Simulation summary

vacancy-ordered double perovskite cesium hexaiodotellurate | PBEsol | Poisson's ratio (Voigt–Reuss–Hill average) 0.281 | aggregate compressional wave velocity V_P 2.003 km/s | polycrystalline shear wave velocity 1.107 km/s | Θ_D (elastic) 104.4 K
Al1 N2 W1 (space group P-6m2), on the lattice of VWN2 | LDA | N(E) within ~0.4 eV of E_F 0.343 states/eV per atom